Computed values

compound  system  method  remark  trap energy ET − EV for the +2/+1 transition, referenced to the Si valence band [eV]
a regular Si-Si bond with added H and OH near the interface of nitrided SiO2 on Si(001)  1.2 Å into the Si from interface 1  TASK  one site in one model; a metastable level in HSE06; a lower structure may be missing; includes a wider rearrangement of the stack; the same calculation in HSE06 missed its lab check  0.86